Simulation summary

RhCaGeSi2 [I4mm] (on the lattice of SrRhGeSi2) was studied in r2SCAN+SOC, where its density of states within about 0.2 eV of the Fermi level equals 0.370 states/eV per atom.

RuIr [Pm-3m] was studied in HSE12 (remark: doubtful), where its volume equals 15.2 Å³ per atom.

HfSc3Ta4Ga4 [I4mm] was studied in optB88-vdW (remark: doubtful: it includes the strain energy of another functional's geometry), where its energy of formation equals -0.35 eV per atom.

Within r²SCAN, Ta2N [P-31m] is found to have a volume of 13.3 Å³ per atom.

Within PBEsol, AlRhRu4 [P-6m2] is found to have a density of states within about 0.2 eV of the Fermi level of 0.985 states/eV per atom, a shear modulus (Hill average) of 149.2 GPa, a Young's modulus (Hill average) of 381.1 GPa, an elastic constant C11 of 487.5 GPa, an elastic constant C12 of 186.6 GPa and an elastic constant C13 of 169.0 GPa.

Within HSE06, SnHf2Sb3 [P-4m2] (+0.75% biaxial strain in the (100) plane) is found to have a volume of 23.8 Å³ per atom.

InScLa2N4 [P4/mmm] was studied in PBEsol (remark: without LO-TO splitting), where its top optical phonon equals 447 cm⁻¹.

AlIr2Nb [Fm-3m] was studied in r²SCAN, where its density of states within about 0.2 eV of the Fermi level equals 1.350 states/eV per atom and its mean Fermi velocity equals 2.398 10⁵ m/s.

MgLiCsTe2 [C2/m] was studied in MACE-MPA-0 (machine-learned potential), where its shear modulus (Hill average) equals 10.92 GPa, its Young's modulus (Hill average) equals 27.43 GPa, its Poisson's ratio (Hill average) equals 0.255, its longitudinal speed of sound in a polycrystal equals 2.925 km/s, its transverse speed of sound in a polycrystal equals 1.676 km/s and its elastic Debye temperature equals 168.2 K.

Au3AgBa4Sb4 [C2] was studied in PET-MAD-S 1.6 (machine-learned potential), where its shear modulus (Hill average) equals 25.96 GPa, its Young's modulus (Hill average) equals 65.83 GPa, its highest zone-centre vibration of the computed cell equals 154.4 cm⁻¹, its energy of mixing from BaAgSb and BaAuSb in the I41md structure equals 1.530 meV/atom, its Poisson's ratio (Hill average) equals 0.268 and its longitudinal speed of sound in a polycrystal equals 3.283 km/s.

Ta4Pd3Pt3 [Cmmm] was studied in HSE06, where its transverse speed of sound in a polycrystal equals 2.333 km/s and its elastic Debye temperature equals 309.4 K.

Within r²SCAN, K2Li2SnSe4 [C2/m] is found to have a mean electron mass of 0.22 electron masses.

Within PBEsol, PdNiGe [P4/nmm] is found to have an energy of formation of -0.51 eV per atom.

Within PET-OMat-S (machine-learned potential), WZr2Si2 [P4/mbm] is found to have a volume of 17.1 Å³ per atom.

Within r²SCAN, CdCuCsSe2 [Cmme] (remark: without LO-TO splitting) is found to have a top optical phonon of 306 cm⁻¹.

Al3P2As [Imm2] was studied in PET-OMAD-S (machine-learned potential), where its lowest optical phonon at the zone centre (negative if imaginary) equals 102.0 cm⁻¹, its mean lattice thermal conductivity at 300 K equals 38.96 W/(m K) and its mean lattice thermal conductivity at 300 K with a single isotope of each element equals 38.96 W/(m K).

Within HISS, BaZn2Sb [P4mm] is found to have a calculated band gap of 0.00 eV.

ScAlN2 [R-3m] (-2.4% uniaxial strain along [11-20], other dimensions held) was studied in r²SCAN, where its mean distance to the nearest neighbour equals 2.087 Å, its shortest distance from Al to its first shell of neighbours equals 2.054 Å and its longest distance from Al to its first shell of neighbours equals 2.093 Å.

Ir7Fe [Fm-3m] (at 5 GPa) was studied in PBEsol (remark: not the ground state), where its lowest optical phonon at the zone centre (negative if imaginary) equals 82.98 cm⁻¹.

Be4Ra2AsP3 [Amm2] was studied in PBEsol, where its volume equals 18.6 Å³ per atom.

CdKRbO2 [I4mm] was studied in r²SCAN, where its calculated smallest direct gap equals 1.994 eV.

Al2CO [R-3m] (+2.25% biaxial strain in the (10-10) plane, other dimensions held) was studied in HSE06, where its calculated smallest direct gap equals 1.461 eV.

Within r²SCAN, MgSe [R3m] (+3% uniaxial strain along [1-100], other dimensions held) is found to have a static permittivity of 7.0.

Within LDA, AlKS2 [R-3m] is found to have a bulk modulus of 65 GPa.